Computed values

Calculations on the (110) tribarium diphosphide surface (I$\bar{4}$2d, #122) (terminated by half a plane of P over Ba) with r²SCAN+rVV10 yield an average surface energy of the two slab faces of 0.73 J/m2, a position of filled surface states above the valence band edge of 0.28 eV and a directionally averaged mean tensile surface stress f of -0.2 N/m.
With r²SCAN with HSE06 band edges, we obtain for a $\mathrm{Si_{P}}$ center in IrPSb (P2$_{1}$/c, #14) a (0/1-) thermodynamic transition level above the valence band edge of 0.01 eV and a (0/1-) thermodynamic transition level below the conduction band edge of 1.45 eV.
Calculations on the (11$\bar{2}$0) rhombohedral gallium(III) fluoride surface (terminated by 2 F over F, from the bulk band edges) with r²SCAN yield a valence band maximum below the vacuum level of 12.35 eV.
Calculations on a random alloy of DyCo0.5Ru0.5Si (Pnma) with r²SCAN yield a mean magnitude of the sphere-integrated spin moment per Co atom, omitting 4f moments of 0.77 μ_B.